First-principles data

We ran r2SCAN+rVV10 on a shorted capacitor of wurtzite Al0.67Sc0.33N (0001) between Mo(110) electrodes (8 cation planes thick, ordered alloy with zigzag chains of the rarer cation, bcc Mo strained to fit the film, single domain, with Y in place of all the outermost cations at its top interface, polarized toward the top interface) (remark: not checked against measurements; an interface reacted) and found that its n-type Schottky barrier shift at the top interface with respect to the stoichiometric case is 0.34 eV.

When the reaction H2* → 2 H* on Al-terminated γ-TiAl(110) precovered with 10.2 CH3 per nm² (in-plane cell area 1.37 nm²) is calculated with harmonic transition-state theory on RPBE//rev-vdW-DF2 (remark: the surface itself rearranges; the layer rearranges into a lower form than its reference; the layer has a lower arrangement that the search missed; counts from the reactant's rearranged layer; may include a further rebuilding of the surface), the log₁₀ of the forward rate constant k_f (s⁻¹) at 200 °C is -4.9, the log₁₀ of the forward rate constant k_f (s⁻¹) at 300 °C is -2.3, the log₁₀ of the forward rate constant k_f (s⁻¹) at 400 °C is -0.5 and the log10 of the site-normalized backward rate constant in s⁻¹ at unit coverages, 300 °C is -9.1.

We ran ωB97X-D3(BJ) on the transition state of the gas-phase oxidative addition Pt(CH3)2(cod) + N2H4 → Pt(CH3)2(NH2)2(cod) (singlet path; cod: 1,5-cyclooctadiene) (remark: spin-contaminated) and found that its imag. freq. (abs. value) is 862 cm-1, its sum of Hirshfeld atomic charges Σq over the fragment from reactant 1 is 0.02 e and its absolute value of the total spin population summed over the first reactant's atoms is 0.39.

We ran RPBE//r2SCAN+rVV10 on the reaction Si-H* + GaEt3 → Si-Et* + GaHEt2 (ligand's swap with surface hydrogen) on 2×1-reconstructed Si(100) surface with each dimer atom capped by a single hydrogen atom (in-plane supercell area of 1.18 nm²) (remark: not checked against measurements) and found that its forward barrier from the adsorbed state is 1.47 eV, its transition-state energy relative to the separated reactants is 1.87 eV, its reverse activation barrier E_a,r with respect to the adsorbed products is 1.19 eV and its overall barrier for reaction and desorption, taken as the largest uphill energy difference from any earlier to any later state is 1.87 eV.

When MeOH adsorbed on AlN(0001), with three F for every four top Al atoms (non-dissociative adsorption, θ = 1.00 nm⁻²) is calculated with RPBE-D3//r2SCAN+rVV10 (remark: not checked against measurements; the slab has an unscreened polarization field; a bond of the surface opens), the adsorption energy (negative if bound) is -2.17 eV.

We ran LC-ωPBE-D3(BJ)/SMD//B3LYP-D4 on the cleavage of the Si–Si bond in the Si cluster model Si(OH)3-SiH(SiH3)2 by aqueous OH⁻ (extra explicit waters: 3, etchant: 1 M, mechanism: associative) (remark: this method missed its lab check) and found that its Gibbs free energy barrier at 25 °C (largest rise from the reactants or any preceding minimum) is 52.8 kJ mol⁻¹ and its lg(k/s⁻¹) per bond from Eyring theory at 25 °C and c(etchant) = 1 mol/L is 3.5.

We ran HSE06 on the C_O–Ga_Al complex in corundum (aluminum oxide) (charge -1, spin 1/2, about C1 symmetry, nucleus: Ga with 1 C at 1.86 Å and 5 O at 1.92 to 2.20 Å, part of the defect, 1.86 Å from the atom with the most spin) (remark: the isotropic part lacks core polarization) and found that its smallest-magnitude principal value of the ⁶⁹Ga hyperfine tensor is -83.2 MHz, its intermediate-magnitude principal value of the ⁶⁹Ga hyperfine tensor is -111 MHz and its largest-magnitude principal value of the ⁶⁹Ga hyperfine tensor is -113 MHz.

We ran PBEsol on r2SCAN geometries on Bi_Mo in MoC (molybdenum monocarbide) [P-6m2] (remark: not checked against measurements) and found that its solution energy of Bi relative to bulk Bi and bulk Mo is 7.55 eV.